Formula; Case; Theory; Remark; Result
bare W(110); "B atom (in B2H5; bonded to 4 H and B) of the adsorbed product of the step B2H6 → H* + B2H5* (B2H6 dissociates at its B-H bond), coverage 0.88 per nm²"; r2SCAN ΔSCF on r2SCAN+rVV10 geometries; "not checked against measurements; the product may have lower forms"; "E_B(B 1s) + Φ(adsorbate-free surface) − E_B(B 1s, B bonded to 4 H and B in B2H6 gas) -3.49 eV; B 1s BE shift due to initial-state effects (reference: B attached to 4 H and one other B in an isolated B2H6 molecule, after addition of the work function of the surface without adsorbate) 0.07 eV; screening contribution to the B 1s binding energy shift with respect to B bound to 4 H and B in gaseous B2H6 (adsorbate-free surface work function added) -3.56 eV"
clean Cu(111) surface; "B atom (in BH2; bonded to 2 H, and to 3 Cu of the surface) of the adsorbed product of the step BH3 → BH2* + H*, at a coverage of 1.14/nm²"; PBEsol ΔSCF on r2SCAN+rVV10 geometries; "not checked against measurements; the product may have lower forms"; E_B(B 1s) + Φ(adsorbate-free surface) − E_B(B 1s of B bonded to 3 H in gas-phase BH3) -4.96 eV
bare Pt(111); "B atom (in BCl2; bonded to 2 Cl, and to 2 Pt of the surface) of the adsorbed product of the step BCl3 → BCl2* + Cl*, coverage 0.94 per nm²"; r2SCAN ΔSCF on r2SCAN+rVV10 geometries; "not checked against measurements; the program warned about the relaxation's electronic state; the product may have lower forms"; "E_B(B 1s) + Φ(adsorbate-free surface) − E_B(B 1s of B bonded to 3 Cl in gas-phase BCl3) -4.02 eV; B 1s binding-energy shift excluding final-state relaxation, with the pre-adsorption surface work function added (reference: B bonded to 3 Cl in gas-phase BCl3) -0.68 eV; final-state (FS) term of the B 1s CLS (ref. B bound to 3 Cl in BCl3 gas, adsorbate-free surface WF added) -3.34 eV"
4H-silicon carbide; defect pair of a boron dopant on a silicon site and a gallium dopant on a silicon site (B_Si–Ga_Si), 4H polytype, charge 0, on the Si site with 4 C at 1.89 to 1.90 Å, atom: B with 4 C at 1.63 to 2.10 Å, part of the defect; HSE06 ΔSCF on r2SCAN geometries; such values missed their lab check, which had only other elements; B 1s core-level binding energy shift relative to substitutional B on the Si site in charge state -1 0.70 eV
wurtzite gallium nitride; defect pair of a boron dopant on a gallium site and lithium at an interstitial site (B_Ga–Li_i), charge +1, atom: B with 4 N at 1.58 to 1.78 Å and 1 Li at 2.11 Å, part of the defect; r2SCAN ΔSCF; such values missed their lab check, which had only other elements; "B 1s core-level binding energy shift relative to substitutional B on the Ga site in charge state 0 0.58 eV; initial-state term of ΔE_B(B 1s) (reference: B on the Ga site, defect charge 0) 0.63 eV; final-state contribution to the B 1s core-level shift relative to B on the Ga site in charge state 0 -0.05 eV"
c-boron nitride; defect pair of the nitrogen vacancy and hydrogen at an interstitial site (V_N–H_i), charge +2, atom: B with 3 N at 1.48 Å, 1.8 Å from the defect; HSE06 ΔSCF on r2SCAN geometries; "such values missed their lab check, which had only other elements; the H fills the vacancy"; E_B(B 1s) − E_B(B 1s, perfect crystal) 2.01 eV
pristine TiN(100); "B atom (in B2H5; bonded to 4 H and B) of the adsorbed product of the step B2H6 → H* + B2H5* (B2H6 dissociates at its B-H bond), at a coverage of 0.86/nm²"; r2SCAN ΔSCF on r2SCAN+rVV10 geometries; "not checked against measurements; the product may have lower forms"; "E_B(B 1s) + Φ(adsorbate-free surface) − E_B(B 1s, B bonded to 4 H and B in B2H6 gas) -4.36 eV; B 1s BE shift due to initial-state effects (reference: B attached to 4 H and one other B in an isolated B2H6 molecule, after addition of the work function of the surface without adsorbate) -1.40 eV; screening contribution to the B 1s binding energy shift with respect to B bound to 4 H and B in gaseous B2H6 (adsorbate-free surface work function added) -2.96 eV"
Si(111), with one H on each top Si atom; B atom (bonded to 4 H, and to Si of the surface) of intact adsorbed BH3, coverage 0.87 per nm²; HSE06 ΔSCF on r2SCAN+rVV10 geometries; not checked against measurements; B 1s CLS relative to B coordinated to 3 H in an isolated BH3 molecule -4.94 eV